Computed values

DFT-r2SCAN gives a F-on-O substitution next to the O vacancy in wurtzite beryllium oxide [P63mc] (net charge -1 e) (remark: such values missed their lab check, which had only other elements; functionals differ on Be's initial-state shifts) a Be 1s XPS binding energy shift from the pristine host (initial-state approximation, one atom 4.2 Å away from the defect center) of -0.81 eV.